Calculated properties

MgSrCaFeO6 (F-43m) was studied in PBEsol, where its average volume per atom equals 12.4 Å³ per atom.
Within BEEF-vdW, W3BC3 (Imm2) is found to have an average DOS within approximately ±0.2 eV of the Fermi level of 0.509 states/eV per atom.
Within r2SCAN, monoclinic Cr5Te8 is found to have a lattice parameter a of 12.37 angstrom, a b of 7.927 angstrom, a cell length c of 9.175 angstrom, a mass density of 6.330 g/cm3, an average nearest-neighbor distance ⟨d_NN⟩ of 2.718 angstrom and a β (conventional cell) of 131.7 degrees.
Bi2CsK4Li (P3m1, No. 156) was studied in r2SCAN, where its mass density equals 3.352 g/cm3, its average nearest-neighbor distance ⟨d_NN⟩ equals 3.398 angstrom, its lattice parameter a equals 6.168 angstrom, its cell length c equals 10.74 angstrom and its average first-shell bond length around the K site equals 3.838 angstrom.
Within GFN1-xTB (tight binding), CSi5 (R32, No. 155) is found to have an average volume per atom of 17.6 Å³ per atom.
CoGeTa (P-43m, No. 215) was studied in MACE-MPA-0 (machine-learned potential), where its shear modulus (VRH average) equals 54.13 GPa, its Young's modulus E in the Hill approximation equals 145.2 GPa, its highest Γ-point phonon frequency of the simulation cell equals 203.6 cm⁻¹, its energy relative to the F-43m ordering equals 188.0 meV atom⁻¹, its ν_H equals 0.342 and its polycrystalline longitudinal elastic wave velocity v_l equals 4.578 km/s.
Within r2SCAN, Mn2IrO4 (Imma) (Imma order with 46% unlike pairs) (remark: not the ground state) is found to have a maximum atom-resolved spin moment of 4.332 μ_B and an energy relative to the Cmmm ordering of 66.02 meV atom⁻¹.
CuZn7 (Fm-3m) was studied in SevenNet-0 (machine-learned potential), where its frequency of the lowest Γ-point optical mode (negative values denote imaginary frequencies) equals 60.61 cm⁻¹.
Within HSE12, MgMnRh2 (Fm-3m) (remark: not the ground state) is found to have a computed E_g of 0.00 eV.
Mo2NbSe2Te4 (P3m1) was studied in LDA, where its average DOS within approximately ±0.2 eV of the Fermi level equals 0.495 states/eV per atom.
Within r²SCAN+D3(BJ), HfPt2Se4Te2 (Cm, No. 8) is found to have an average volume per atom of 24.4 Å³ per atom.
Within HSE06, PdS6Br2 (P-1) (+1% uniaxial strain along [001], other dimensions held) is found to have a computed E_g of 1.97 eV.
Bi2CdK2Rb2 (R-3m, No. 166) was studied in LDA (remark: doubtful: the gap is so narrow that the bands may be inverted), where its hole eff. mass (directional harmonic avg.) equals 1.165 m₀.
Fe6GaTl (P4/mmm, No. 123) (biaxial ε_∥ = -0.75%, (001) plane) was studied in LDA, where its average volume per atom equals 12.1 Å³ per atom.
Within GFN1-xTB (tight binding), C4HfTi3 (Cmmm, No. 65) is found to have a frequency of the lowest Γ-point optical mode (negative values denote imaginary frequencies) of 154.3 cm⁻¹.
Rb2NbBr6 (Fm-3m) was studied in AM05, where its average DOS within approximately ±0.2 eV of the Fermi level equals 1.092 states/eV per atom, its shear modulus (VRH average) equals 5.35 GPa, its Young's modulus E in the Hill approximation equals 13.67 GPa, its C11 equals 14.94 GPa, its C12 equals 7.85 GPa and its C44 equals 7.06 GPa.
Within PBEsol, CoPdNi4 (C2/m) (+3% uniaxial strain along [100], other dimensions held) is found to have an average DOS within approximately ±0.2 eV of the Fermi level of 1.404 states/eV per atom, a spin polarisation near the Fermi level of -76.98 %, a maximum atom-resolved spin moment of 1.863 μ_B, an energy relative to the unstrained structure of 9.262 meV atom⁻¹ and a uniaxial stress (tension positive) of 8.555 GPa.
Within r²SCAN+rVV10, LaTeSe2O (P4/nmm) (+0.75% biaxial strain in the (001) plane) is found to have a computed E_g of 0.00 eV.
In3O6V (R3, No. 146) (FM spin arrangement) was studied in HSE06, where its maximum atom-resolved spin moment equals 1.846 μ_B.
Within HSE06, rhombohedral perovskite lanthanum aluminate (+3.6% shear, axes [1-100] and [11-20]) (remark: doubtful) is found to have a hole eff. mass (directional harmonic avg.) of 1.441 m₀.
RbCaLuF6 (P-6) was studied in HSE06, where its computed E_g equals 9.47 eV.
Ag2Ca (P6/mmm, No. 191) was studied in r2SCAN, where its computed E_g equals 0.00 eV.
Within mBEEF, Al2CoSi2 (C2/m, No. 12) is found to have a computed E_g of 0.00 eV.
LiO6OsP2 (R3m, No. 160) was studied in SevenNet-0 (machine-learned potential), where its ΔH_f equals -1.38 eV per atom.
Ga2Mg2O5 (P63/mmc, No. 194) was studied in r2SCAN, where its 589 nm reflectivity equals 9.339 %, its real refractive index (589 nm) equals 1.880, its optical extinction coefficient at a wavelength of 589 nm equals 0.000, its real refractive index (193 nm) equals 2.028 and its optical extinction coefficient at a wavelength of 193 nm equals 0.318.
Within HISS, Ag3In5 (Cm, No. 8) is found to have an average volume per atom of 22.4 Å³ per atom.
Within r2SCAN, Br6Cs2KY (P4/mmm, No. 123) (ordering with P4/mmm symmetry, 67% of pairs unlike) is found to have an energy relative to the Fm-3m ordering of 46.83 meV atom⁻¹.
Within HSE06, Cu6NbTi5 (Immm, No. 71) is found to have a computed E_g of 0.00 eV.
cadmium metagermanate (R-3c, No. 167) (under an applied pressure of 5 GPa) was studied in rSCAN, where its hole eff. mass (directional harmonic avg.) equals 1.925 m₀.
Within r2SCAN, Ge2Hf2NiPt (R3m, No. 160) (lattice parameters set to Ti2PtNiGe2 values) is found to have a bulk modulus B_0 of 238 GPa.
post-aragonite strontium carbonate was studied in HSE06 (remark: doubtful), where its effective mass of electrons equals 1.85 m₀.
Within r²SCAN+rVV10, Pt5Se6Te4 (P-3m1, No. 164) is found to have a ΔH_f of -0.40 eV per atom.